Simulation summary

At the DFT (PBEsol) level, the Cu(110) surface vacancy (fcc) (ideal cut) (remark: the same calculation in r2SCAN missed its lab check on pure metals' adatoms) shows an E$_{m∥}$, migration barrier in the [-110] direction of 0.64 eV, a diffusion activation energy E$_{A}$ ∥ [-110] (formation plus migration) of 0.99 eV, a migration barrier perpendicular to [-110] of 0.95 eV and an E$_{f}$ + E$_{m}$ for diffusion perpendicular to [-110] of 1.30 eV.
According to DFT (r2SCAN), Cl migration by the vacancy mechanism in bixbyite In2O3 (space group Ia-3) (path: the lowest for long-range travel, on O's site, paired with a vacancy of O, charge +3) (remark: not checked against measurements) has a migration energy barrier of 2.10 eV.
At the DFT (r2SCAN) level, complex of one Al atom on an Cu site and one Cu vacancy in Cu$_{3}$Al (space group Pmmn) (with the a axis shorter than b) (remark: this method missed its lab check on diffusion in compounds; a lower path may exist) shows a migration energy E$_{m}$ (∥ c) of 0.94 eV, an activation energy for diffusion along c (formation + migration), stoichiometric crystal at 300 °C of 2.25 eV and a diffusion barrier along [001] with the lowest metastable state along the pathway as the energy zero of 0.86 eV.
At the optB86b-vdW on r2SCAN geometries level, Mg diffusion via vacancies in NiAl (space group Pm-3m) (on Ni's site, paired with a vacancy of Ni) (remark: not checked against measurements; an upper bound; activation energies built on it missed their lab check) shows a migration barrier in all three dimensions of 2.54 eV and an E$_{saddle}$,max (solute hops) − E$_{min}$ (solute–vacancy pair) of 1.22 eV.